Calculated properties

Compound, Symmetry, Case, Method, Remark, Result
4H-SiC, "P63mc, no. 186", "defect pair of a C-site vacancy and a Ge atom occupying a Si lattice site, hexagonal Si site plus cubic (k) C site, M(q = +2) = 0 μ_B, M(q = +1) = 1 μ_B", hybrid DFT (HSE06), -, (2+/+) thermodynamic transition level above the valence band edge 1.65 eV; (2+/+) thermodynamic transition level below the conduction band edge 1.49 eV
Aurivillius-phase SrBi2Ta2O9, Cmc21, interstitial F, DD-RSH-CAM, a lower state may be missing; the guest may have taken a host atom's site; this method missed its lab check, (4+/+) thermodynamic transition level above the valence band edge 1.57 eV; (4+/+) thermodynamic transition level below the conduction band edge 2.86 eV; (+/-) thermodynamic transition level above the valence band edge 2.11 eV; (+/-) thermodynamic transition level below the conduction band edge 2.32 eV
rhombohedral LaAlO3, -, "defect pair of the H interstitial and a Sr atom occupying a La lattice site, charge-state-specific ground-state geometry", DD-r²SCAN, not checked against measurements, (+/0) thermodynamic transition level above the valence band edge 0.54 eV
rhombohedral Pb2ZrTiO6, "R3m, no. 160", Au interstitial, DD-RSH-CAM, "a lower state may be missing; spin-orbit coupling matters here, and is left out; less sure for a partly filled d or f shell; this method missed its lab check", (3+/+) thermodynamic transition level above the valence band edge 1.94 eV; (3+/+) thermodynamic transition level below the conduction band edge 2.48 eV; (+/-) thermodynamic transition level above the valence band edge 3.15 eV; (+/-) thermodynamic transition level below the conduction band edge 1.26 eV
3R-MoS2, -, Pd atom occupying a Mo lattice site, r²SCAN+rVV10 with HSE06 band edges, less sure for a partly filled d or f shell, (+/0) thermodynamic transition level above the valence band edge 0.12 eV; donor ionization energy (+/0) 1.30 eV
bixbyite In2O3, -, "defect pair of an In-site vacancy and a Ti atom occupying an In lattice site, 6-fold O-coordinated In site (mean distance 2.18 Å) and 6-fold O-coordinated In site (mean distance 2.19 Å), total magnetic moment 1 μB for q = -1 and 0 μB for q = -2, metastable configuration for q = -1", DD-r²SCAN, one charge is never the lowest (negative U), (-/2-) thermodynamic transition level above the valence band edge 2.04 eV; (-/2-) thermodynamic transition level below the conduction band edge 1.48 eV
cubic BN, "F-43m, no. 216", Pt interstitial, hybrid DFT (HSE06), "a lower state may be missing; the guest may have taken a host atom's site; not converged with the cell's size; spin-orbit coupling matters here, and is left out; less sure for a partly filled d or f shell; the host's gap may be too narrow; this method missed its lab check", (2+/+) thermodynamic transition level above the valence band edge 1.75 eV; (2+/+) thermodynamic transition level below the conduction band edge 4.04 eV; (+/0) thermodynamic transition level above the valence band edge 2.65 eV; donor ionization energy (+/0) 3.14 eV; acceptor ionization energy (0/-) 3.61 eV; (0/-) thermodynamic transition level below the conduction band edge 2.18 eV
interstitial Ni atom in Si-rich hydrogenated amorphous silicon nitride (a-SiN:H) containing 13 at.% H, -, "cell average, taking the minimum-energy configuration from each cell", PBEsol on r²SCAN geometries, not checked against measurements; the glass is a bond-switching model, (+/0) thermodynamic transition level above the valence band edge 0.24 eV
cubic ordered AlSb0.75As0.25, "P-43m, no. 215", "Mg interstitial, alloy with ordered site occupancies", r²SCAN+rVV10 with HSE06 band edges, "a lower state may be missing; the guest may have taken a host atom's site; spin-orbit coupling matters here, and is left out", (2+/0) thermodynamic transition level above the valence band edge 0.95 eV; (2+/0) thermodynamic transition level below the conduction band edge 0.48 eV
ordered Hf0.5Zr0.5O2, "Pc, no. 7", "defect pair of the H interstitial and a Ta atom occupying a Hf lattice site, atomically ordered alloy, global-minimum geometry for each charge state q", DFT (r2SCAN), not checked against measurements, acceptor ionization energy (0/-) 4.02 eV; rate of change with pressure of ET − EV for the (0/-1) level 19 meV/GPa; pressure coefficient of the depth of the (0/-1) charge transition level below the conduction band edge -6 meV/GPa
interstitial Rh atom in a-SiOₓ (x = 1.75), -, "cell average, taking the minimum-energy configuration from each cell", PBEsol on r²SCAN geometries, not checked against measurements; the glass is a bond-switching model; charge or spin leaves the guest in some cells; an electronic state is unsure; inside a band, (3+/+) thermodynamic transition level above the valence band edge -1.18 eV
wurtzite AlN, P63mc, "Ge on Al's site next to S on N's site, in its lowest form at each charge", DFT (r2SCAN), not checked against measurements, acceptor ionization energy (0/-) 4.62 eV; rate of change with pressure of ET − EV for the (0/-1) level 26 meV/GPa; pressure coefficient of the depth of the (0/-1) charge transition level below the conduction band edge 16 meV/GPa
YAl3N4, Cm, "Re on Y's site, an ordered alloy", G₀W₀@r²SCAN + r²SCAN relaxation energies, "spin-orbit coupling matters here, and is left out; less sure for a partly filled d or f shell; the host's gap may be too narrow; not converged with the cell's size; not checked against measurements", (+/0) thermodynamic transition level above the valence band edge 2.90 eV
cubic Dy2O3, "Ia-3, no. 206", Se atom occupying an O lattice site, r²SCAN with HSE06 band edges, an unsure finite-size correction; the carriers may be the host's own; a charge may not be stable; the host's gap may be too narrow; 4f levels left out, (6+/4+) thermodynamic transition level above the valence band edge 0.49 eV; (6+/4+) thermodynamic transition level below the conduction band edge 4.96 eV
tetragonal ordered AlSb0.5As0.5, "P-4m2, no. 115", "P atom occupying an Al lattice site, alloy with ordered site occupancies", DD-RSH-CAM, "spin-orbit coupling matters here, and is left out", (2+/+) thermodynamic transition level above the valence band edge 0.38 eV; (2+/+) thermodynamic transition level below the conduction band edge 1.05 eV; (+/0) thermodynamic transition level above the valence band edge 0.72 eV; donor ionization energy (+/0) 0.70 eV
monolayer puckered GeSe (free-standing) containing Al_Ge, -, -, hybrid DFT (HSE06), such values missed their lab check, "(+/0) thermodynamic transition level above the valence band edge 0.67 eV; donor ionization energy (+/0) 1.23 eV; Fermi-level position of the +1/0 charge-state transition, with the vacuum level as zero -4.44 eV; acceptor ionization energy (0/-) 1.23 eV; (0/-) thermodynamic transition level below the conduction band edge 0.68 eV; Fermi-level position of the 0/-1 charge-state transition, with the vacuum level as zero -3.89 eV"